Calculated properties

rutile GeO2 (space group P42/mnm), +2% biaxial strain in the (100) plane by MACE-MPA-0 (machine-learned potential) => elastic strain energy 9.048 meV per atom, average of the two in-plane principal stresses (tension taken as positive) 7.386 GPa
orthorhombic Ti$_{2}$HfMoSi$_{4}$ (space group Pmm2), under 2 GPa pressure by DFT (PBE) => calculated bandgap energy 0.00 eV
InAlN2 (space group P3m1), +1% uniaxial strain along [0001] by MACE-MPA-0 (machine-learned potential) => cell volume per atom 13.2 Å³ per atom
monoclinic Ta$_{4}$NbWCN$_{5}$ (space group Pm), +1.5% [010] uniaxial strain by DFT (PBE) => longest center-to-vertex distance in the W coordination polyhedron 2.023 Å, mean transverse strain ε$_{trans}$ -0.301 %